Simulation summary

PET-MAD-S 1.6 (machine-learned potential) gives the (110) surface of B2 W0.5Mo0.5 (t_film = 4.4 Å) a surface energy per unit area of 3.11 J/m². PBE0 predicts that Cd4STeSe2 (Pm) (remark: doubtful: it includes the strain energy of another functional's geometry) has a mixing enthalpy with respect to Pmm2 Cd4SSe3 and Pmm2 Cd4STe3 of 7.766 meV per atom. DFT (PBEsol) predicts that monoclinic Mg4Se3Te5Zn4 (Pm) (remark: doubtful: it includes the strain energy of another functional's geometry) has a mixing enthalpy with respect to P3m1 MgZnSe2 and P3m1 MgZnTe2 of 31.08 meV per atom. DFT (PBE) predicts that the (110) surface of tetragonal NiRu (P4/mmm) (t_film = 16.5 Å) has an average distance from each atom to its closest neighbor of 2.557 Å, a geometric slab thickness excluding atomic radii of 14.55 Å and a minimum interatomic distance of 2.505 Å. PBE+D3(BJ) predicts that a neutral Te-on-Se antisite defect (site 2 of 3) in trigonal ordered NbSe1.5Te0.5 (P3m1) (24-atom supercell at +1% (0001) epitaxial strain) has a mean outward NN displacement Δr around the defect of 0.112 Å and a maximum host-atom displacement of 0.124 Å. MACE-MPA-0 (machine-learned potential) gives the (110) surface of orthorhombic Ge4NbTi (F222) (t_film = 8.6 Å) a surface energy per unit area of 1.83 J/m². PET-OMat-S (machine-learned potential) predicts that a neutral Zr-on-Hf antisite in HfZr2N3 (P-3m1) (24-atom cell, from the pure elements) has a formation energy E_f of 0.02 eV. SevenNet-0 (machine-learned potential) predicts that the (001) surface of cubic MoSi (P2_13) (t_film = 7.3 Å) has a surface energy per unit area of 1.70 J/m². SevenNet-l3i5 (machine-learned potential) predicts that the (11-20) surface of Ga5Sb4Bi (R3m) (6.6 Å film) has a surface energy per unit area of 0.34 J/m². HSE03 predicts that the (110) surface of roquesite (copper indium sulfide) (t_film = 9.7 Å) has an electron affinity χ of 4.19 eV. When CuInS2 (chalcopyrite, I-42d) is measured, the electron affinity is 4.04 eV. DFT (PBE) predicts that a thin (110)-oriented layer of GaAs (gallium arsenide) (about 8 Å thick, with antimony in place of the outermost arsenic) has an electron affinity χ of 3.82 eV. DFT-LDA predicts that the (110) surface of ZrTiS2 (P4mm) (7.4 Å film) has a D(E) averaged from about 0.2 eV below to about 0.2 eV above EF of 0.760 states/eV per atom. BLYP predicts that the (010) surface of monoclinic AlInN4Sc2 (Cm) (t_film = 7.8 Å) has a theoretical energy gap of 0.49 eV. hybrid DFT (HSE06) predicts that a sheet of ZrTiPt2Se4Te4 (remark: doubtful) has an electron affinity χ of 4.38 eV. DFT (PBEsol) gives the (100) surface of orthorhombic Al2As2BSb (Imm2) (t_film = 7.8 Å) an average distance from each atom to its closest neighbor of 2.227 Å, a geometric slab thickness excluding atomic radii of 6.264 Å and a minimum interatomic distance of 2.027 Å. SevenNet-l3i5+D3(BJ) (machine-learned potential) gives cubic BaO6SrTiZr (F-43m) a Debye temperature from elastic constants of 555.2 K. DFT-LDA gives a neutral P-on-As antisite defect (next to 4 In) in monoclinic Al2As4In3P (Cm) (30-atom supercell, referenced to the pure elements) a formation energy E_f of -0.09 eV. SevenNet-l3i5 (machine-learned potential) gives F replacing O (site 4 of 4) in monoclinic Na2HPO4 (disodium phosphate) (P2_1) (sublattice concentration 1/16) an energy of substitution of 0.95 eV. DFT (PBEsol) gives the (010) surface of Sb2Te3 (Immm) (6.2 Å film) an average distance from each atom to its closest neighbor of 2.869 Å, a geometric slab thickness excluding atomic radii of 3.938 Å and a minimum interatomic distance of 2.774 Å. DFT-LDA gives a two-dimensional structure of orthorhombic ordered W0.5Mo0.5Te2 (Pmma) (1 layer thick) a hole effective mass (harmonic mean over directions) of 0.550 m0. DFT (PBE) predicts that Ge replacing As in hexagonal AsPtSr (P6_3/mmc) (sublattice concentration 1/8) has an energy of substitution of 0.50 eV. DFT (PBE) predicts that a (111) film of TiH2 (about 8 Å thick, with I for the outermost H) has a D(E) averaged from about 0.2 eV below to about 0.2 eV above EF of 0.471 states/eV per atom. DFT (PBEsol) gives a neutral Al vacancy in Mg3Pt2Al (Fd-3m) (24-atom cell, from the pure elements) (remark: doubtful) a formation energy E_f of 2.54 eV. DFT (PBEsol) predicts that the (001) surface of orthorhombic CrGeTe2 (Pnnm) (t_film = 4.0 Å) has a WF of 4.28 eV. DFT (PBE) predicts that the (100) surface of orthorhombic CuGeTi (Cmcm) (t_film = 5.6 Å) has a surface energy per unit area of 1.61 J/m². MACE-MPA-0 (machine-learned potential) predicts that Ga replacing Si (10-fold site) in rhombohedral CoNiSi4 (R-3m) (sublattice concentration 1/16) has an energy of substitution of 0.30 eV. MACE-MPA-0 (machine-learned potential) predicts that the (110) surface of Li2ClBr (P4/mmm) (10.7 Å film) has a surface energy per unit area of 0.12 J/m². DFT (PBE) predicts that the (10-10) surface of MgSiP2 (R-3m) (7.1 Å film) has a surface energy per unit area of 0.78 J/m². DFT (r2SCAN) gives monoclinic GeNa4O5SSi (Cm) (remark: doubtful: it includes the strain energy of another functional's geometry) a mixing enthalpy with respect to Cm Na4SiGeO6 and Cm Na4SiGeS6 of 78.29 meV per atom. DFT (PBE) gives As replacing Se in orthorhombic Cu2Se (copper(I) selenide) (Cmcm) (with 12.5% arsenic) a D(E) averaged from about 0.4 eV below to about 0.4 eV above EF of 0.136 states/eV per atom. DFT-LDA predicts that the (001) surface of monoclinic ordered Ge0.4Si0.6 (C2/m) (16.0 Å film with H-terminated surfaces) has an electron affinity χ of 3.67 eV. DFT (PBEsol) predicts that a neutral vacancy on the Cu sublattice (site 2 of 2) in hexagonal Cu6PtRh (P-6m2) (supercell size: 24 atoms) has a D(E) averaged from about 0.4 eV below to about 0.4 eV above EF of 0.634 states/eV per atom.